{"formula": "InGaZnO4 in the amorphous phase", "case": "O atom (bonded to 1 In and 2 Ga at 1.85 to 2.06 Å), pristine structure from quench run 4", "xc": "r²SCAN", "remark": "such values missed their lab check; a learned potential made the glass", "quadrupole coupling C_Q of ¹⁷O [MHz]": 2.82, "field-gradient asymmetry η": 0.82}
{"formula": "In2O3 in the amorphous phase", "case": "O atom (bonded to 4 In; 2.59 Å from the defect) at an O vacancy holding two H (charge +2; as one H on metal and a hydroxyl; the missing O was bonded to 4 In; nearest metals In at 2.0 Å, In at 2.3 Å, In at 2.4 Å, In at 3.0 Å and In at 3.7 Å)", "xc": "r²SCAN", "remark": "not checked against measurements; a learned potential made the glass; without the cell's charged background, about 0.2 eV higher per unit of positive charge; with the core hole its sign may differ", "initial-state O 1s binding-energy shift (relative to its element's mean in the defect-free film) [eV]": 0.10, "initial-state O 1s binding-energy shift (relative to the same atom without the defect) [eV]": 0.24}
{"formula": "NF3 on Si(100)-(2×1) where every dimer carries one OH on one atom and one H on the other, the OH always on the same side of the row", "case": "molecular adsorbate, areal density 0.85 nm⁻²", "xc": "ωB97M-V//r2SCAN+rVV10", "remark": "not checked against measurements; at best metastable, as a reacted form is lower in r2SCAN+rVV10", "adsorption energy (negative if bound) [eV]": -0.21}
{"formula": "amorphous In-Ga-Zn-O (In:Ga:Zn = 4:2:3)", "case": "O atom (neighbours Zn at 2.02 Å (which has 4 O), In at 2.04 Å (5 O), Zn at 2.11 Å (5 O), In at 2.12 Å (6 O)), pristine structure from quench run 1", "xc": "r²SCAN", "remark": "not checked against measurements; a learned potential made the glass", "initial-state O 1s binding-energy shift (relative to its element's mean in the defect-free film) [eV]": -0.68}
{"formula": "vacant O site near the boundary between non-crystalline SiO2 and non-crystalline InGaZnO4 (model 2)", "case": "a-InGaZnO4 side of interface 1, d = 6.6 Å", "xc": "HSE", "remark": "one site in one model; shallow levels aren't counted; a nearby site is lower; a lower state of another sort isn't counted; a lower structure may be missing", "stable charge with the Fermi level at the VBM of amorphous InGaZnO4 [e]": 2, "stable charge with the Fermi level at the CBM of amorphous InGaZnO4 [e]": 0.00}
{"formula": "gaseous BeI2", "case": "name: beryllium diiodide", "xc": "binary-encounter-Bethe (BEB) theory on Hartree-Fock orbitals with an ωB97M-V threshold", "remark": "not checked against measurements", "total electron-impact ionization cross section at 10 eV [Å²]": 0.0489, "total electron-impact ionization cross section at 12 eV [Å²]": 1.23, "total electron-impact ionization cross section at 15 eV [Å²]": 3.79, "total electron-impact ionization cross section at 20 eV [Å²]": 7.13, "total electron-impact ionization cross section at 30 eV [Å²]": 10.6, "total electron-impact ionization cross section at 50 eV [Å²]": 12.3}
{"formula": "dissociation of adsorbed SiF3 into adsorbed SiF2 and F on Mo(321)", "xc": "rev-vdW-DF2", "remark": "not checked against measurements", "reaction energy (each species adsorbed separately) [eV]": -0.66}
{"formula": "ordered Hf0.5Zr0.5O2", "sg": "Pc", "case": "nearest-neighbor Mg_Hf–N_O pair, atomically ordered alloy, global-minimum geometry for each charge state q", "xc": "HSE", "remark": "the supercell may bias an open shell's anisotropy; not checked against measurements", "lowest principal value of the elastic dipole (positive if it expands the crystal) (charge +2, Fermi level at the valence band top) [eV]": -1.6, "middle principal value of the elastic dipole (positive if it expands the crystal) (charge +2, Fermi level at the valence band top) [eV]": 4.9, "highest principal value of the elastic dipole (positive if it expands the crystal) (charge +2, Fermi level at the valence band top) [eV]": 11.9}
{"formula": "cleavage of the Si–Si bond in the Si cluster model SiH2(OH)-SiH3 by HF in water", "case": "1 M etchant, 3 more waters treated explicitly, associative channel", "xc": "r2SCAN-D4/SMD//B3LYP-D4", "remark": "this method missed its lab check", "Gibbs energy of the reactant complex relative to the separated reactants (25 °C) [kJ/mol]": 16.1, "Gibbs energy of the first intermediate relative to the separated reactants (adduct, 25 °C) [kJ/mol]": 50.1, "Gibbs energy of the second transition state relative to the separated reactants (Si-Si breaks, 25 °C) [kJ/mol]": 77.9, "Gibbs energy of the second intermediate relative to the separated reactants (with the bond broken and a new group on the center, 25 °C) [kJ/mol]": 63.8, "Gibbs energy of the product complex relative to the separated reactants (25 °C) [kJ/mol]": -97.1}
{"formula": "Al(CH3)Br* → AlBr* + CH3* on W(110)", "xc": "rev-vdW-DF2", "remark": "this method puts whole depositions too far uphill; a bond is so stretched that an adsorbate may be little more than its pieces", "reaction energy (each species adsorbed separately) [eV]": -0.06}
{"formula": "clean Cu(111) surface", "case": "HfCl4 adsorbed on a full inhibitor layer of pyridine (bound by pyridine → C5H4N* + ½ H2; 4.7 per nm²), lateral cell area: 1.48 nm²", "xc": "r2SCAN+rVV10", "remark": "not checked against measurements", "molecular adsorption energy (negative if bound) [eV]": -0.38}
{"formula": "non-crystalline HfO2 with 6.7 F atoms per square nanometre", "case": "reaction Hf* + F* + C2H6(g) → Hf(C2H5)* + HF(g) at a top Hf atom (originally bonded to 5 F and 1 O), lateral cell area of 1.19 nm²", "xc": "RPBE//r2SCAN+rVV10", "remark": "not checked against measurements; one patch of a glass that a learned potential made; the surface is metastable, as it has a lower form", "reaction energy of the ligand's uptake [eV]": 2.47}
{"formula": "SiO2 glass", "case": "reaction Si-O + CH3OH → Si-OCH3 + H-O of one molecule with one Si-O bond, for one 1.64 Å Si–O bond chosen for its low-energy transition state, attacked Si coordinated by 4 O, leaving O by 2 Si, Si–O–Si angle 128°", "xc": "PBE0-D3(BJ) on r2SCAN+rVV10 geometries", "remark": "not checked against measurements; a learned potential made the glass", "energy of the molecule beside the bond before it reacts (relative to the free gas and the empty glass) [eV]": -0.25}
{"formula": "rutile-type TiO2 with 1 substitutional Pb on the Ti sublattice and 2 interstitial H per 8-formula-unit cell", "case": "lowest-energy configuration in the search, zero-stress geometry, symmetry Cm, a ≤ b along the parent rutile axes", "xc": "GGA-PBEsol", "remark": "not checked against measurements", "lattice constant a [Å]": 4.856, "lattice constant b [Å]": 5.089, "lattice constant c [Å]": 2.986, "volume per formula unit [Å³]": 36.37, "largest deviation of a cell angle from 90° [degrees]": 9.7}
{"formula": "the product complex of the gas-phase ligand exchange Al(C2H5)3 + Si2H6 → AlH(C2H5)2 + CH3CH2SiH2SiH3", "case": "singlet", "xc": "r2SCAN-D4//ωB97X-D3(BJ)", "remark": "not checked against measurements", "enthalpy at 298 K relative to the separated reactants [kJ/mol]": -32.9}
{"formula": "Si-terminated bare CoSi2(111) surface (outermost trilayer Si-Co-Si)", "case": "Cl atom (bonded to Si of the surface) of reacted TaCl5 (split into Cl3Ta (on Co and Si), Cl (on Si) and Cl (on Co and Si)), adsorbate coverage of 0.91 per nm²", "xc": "RPBE ΔSCF on r2SCAN+rVV10 geometries", "remark": "not checked against measurements; other products may be lower", "core-level Cl 2p3/2 binding-energy shift (relative to Cl bonded to Ta in gaseous TaCl5, the mean over its unlike such atoms, after adding the adsorbate-free surface's work function) [eV]": -2.41}
{"formula": "interstitial H near the interface of pseudomorphic Si0.5Ge0.5 on Si(001)", "case": "4.2 Å into the Si0.5Ge0.5 from interface 1, bonded to 2 Si at charge +1, bonded to 1 Si at charge -1", "xc": "HSE", "remark": "one site in one model", "net spin moment (charge state -1) [μB]": 0.00, "length of the H atom's shortest bond, to Si (charge state -1) [Å]": 1.624, "intrinsic atomic orbital (IAO) charge of the H atom (charge state -1) [e]": -0.22}
{"formula": "SiH3(NMe2) adsorbed on bare TiN(111), ending in Ti", "case": "coverage 1.08 per nm², intact", "xc": "vdW-DF2", "remark": "at best metastable, as a reacted form is lower in r2SCAN+rVV10", "shortest bond from adsorbate Si to surface Ti [Å]": 2.59}
{"formula": "CH2CHCC(ads) → CHCHCC(ads) + H(ads) on RhAl(110) with mixed Al/Rh termination", "xc": "r2SCAN+rVV10//rev-vdW-DF2", "remark": "the same calculation in rev-vdW-DF2 missed its lab check", "activation barrier from the adsorbed reactant [eV]": 0.45}
{"formula": "dissociation of adsorbed Ru(CH2CHCH2)2 into adsorbed Ru(CH2CHCH2)(CH2CCH2) and H on Ru(0001)", "xc": "rev-vdW-DF2", "remark": "this method puts whole depositions too far uphill", "reaction energy (each species adsorbed separately) [eV]": -0.41}
{"formula": "4H-carborundum", "case": "Ti_i, 4H polytype, charge +3, spin 1/2, about Cs symmetry, nucleus: C with 4 Si at 1.77 to 1.90 Å, 3.96 Å from the atom with the most spin", "xc": "r2SCAN on HSE06 geometries", "remark": "a mean over unlike nuclei or directions; in a test radical the isotropic part was over 25% off the all-electron value", "isotropic ¹³C hyperfine coupling a [MHz]": 6.92, "axial ¹³C hyperfine coupling b (A∥ = a + 2b) [MHz]": 0.94}
{"formula": "CoAl(110) slab with one Ga atom substituted at the Co site 4.1 Å below its Al/Co-terminated surface", "xc": "RPBE on rescaled rev-vdW-DF2 geometries", "remark": "the same calculation in rev-vdW-DF2 missed its lab check on pure metals", "substitution energy (Ga taken from gaseous GaH3 minus 3/2 H2, Co returned to ferromagnetic solid Co) [eV]": 0.85}
{"formula": "clean (10-10)-oriented InN surface", "case": "reaction Be (adatom) + In (top layer) → Be (top layer) + In (adatom) (an adatom's exchange into the top layer), 1.61 nm² slab cell", "xc": "HSE06-D3(BJ)//r2SCAN+rVV10", "remark": "not checked against measurements; a carrier lies partly on the slab's underside", "reverse barrier [eV]": 2.34}
{"formula": "Sc adatom on free-standing monolayer 2H-WS2", "xc": "rev-vdW-DF2", "remark": "not checked against measurements", "binding energy of the free neutral atom to the sheet (positive if bound) [eV]": 1.86}
{"formula": "isolated Co adatom on Co(10-10)", "xc": "RPBE", "remark": "the same calculation in r2SCAN+rVV10 missed its lab check on metal adatoms", "adsorption energy from the free atom (negative if bound) [eV]": -3.707}
{"formula": "Zn-doped, O-deficient tetragonal ZrO2 (P42/nmc) with Zn on 3.12% of cation sites and compensating vacancies on 1.56% of O sites", "case": "on a (111) polar-phase template at 0% epitaxial strain, in its own energetically favored orientation, one Zr31ZnO63 quasirandom configuration", "xc": "r2SCAN+rVV10", "effective coordination number of Zn": 3.7, "mean bond length of Zn [Å]": 1.978, "effective coordination number of Zr": 6.6, "mean bond length of Zr [Å]": 2.152, "effective coordination number of O": 3.3, "mean bond length of O [Å]": 2.148}
{"formula": "orthorhombic Hf0.5Zr0.5O2 slab between the (111) surfaces of two TiN electrodes, with a further 5.6 O atoms per square nanometre", "case": "Zr atom (bonded to 8 O at 2.01 to 2.54 Å; 2.7 Å into the orthorhombic Hf0.5Zr0.5O2 from the electrode's outer plane that the polarization points away from) in a stack", "xc": "r²SCAN", "remark": "one small model of the interface; the oxide has a head-to-head domain wall", "Bader charge of Zr (ground state) [e]": 2.49, "gain of electrons on the atom with a core hole (in the bands within about 1 eV of the Fermi level)": 0.72}
{"formula": "6-atom nickel cluster supported on monolayer HfS2 in the 1T phase", "case": "unreacted adsorbed state", "xc": "GGA-PBEsol", "remark": "the same calculation in r2SCAN+rVV10 missed its lab check; a larger cell may hold a lower, longer shape; rests on an intact structure that is metastable against reacting with the surface; the flat form isn't level", "energy of the heaped or upright form less the flat-lying form [eV]": 1.02}
{"formula": "the aqueous half-reaction [Au(C2O4)(OH)(H2O)] + 2 e⁻ ⇌ [Au(C2O4)(OH)]²⁻ + H2O", "case": "ligand, in any protonation state: oxalate", "xc": "DLPNO-CCSD(T)/CBS//B3LYP-D4 plus ωB97M-V/SMD solvation with no outer waters and a literature proton hydration energy", "remark": "the same calculation in ωB97M-V/SMD missed its lab check; the method's mean absolute error on like measurements is 0.29 V", "standard reduction potential vs SHE [V]": 0.96}
{"formula": "orthorhombic NiTiSi", "sg": "Pnma", "case": "after r2SCAN structural relaxation, unit cell with b < a < c", "xc": "r2SCAN + Boltzmann transport with a constant mean free path", "remark": "this method missed its lab check; the bands' parts of the mean Hall coefficient nearly cancel, so unequal scattering could change even its sign", "apparent carrier density from the size of the mean Hall coefficient at 295 K [×10²² cm⁻³]": 0.380, "Hall mobility at 295 K per nm of mean free path [cm²/(V s)]": 1.49}
{"formula": "gas-phase ion-pair formation e⁻ + AlH(NMe3) → AlH⁻ + NMe3⁺ + e⁻", "xc": "B2GP-PLYP-D3(BJ)//ωB97X-D3(BJ)", "remark": "not checked against measurements", "thermochemical threshold energy at 0 K [eV]": 8.31}
{"formula": "β-ZrF4(100)", "case": "ligand transfer F* + AlCl(CH3)2 → Cl* + AlF(CH3)2, which hands Cl to a top Zr atom (originally bonded to 6 F), 1.54 nm² cell", "xc": "transition-state theory on HSE06-D3(BJ)//r2SCAN+rVV10", "remark": "r2SCAN+rVV10 missed its lab check on barriers; a higher saddle may lie on the way; a lower path may exist; the products lie above the transition state", "log10 of the rate constant of crossing the barrier in s⁻¹ (from the adsorbed state, 150 °C)": 8.4, "log10 of the rate constant of crossing the barrier in s⁻¹ (from the adsorbed state, 250 °C)": 9.2, "log10 of the rate constant of crossing the barrier in s⁻¹ (from the adsorbed state, 350 °C)": 9.7}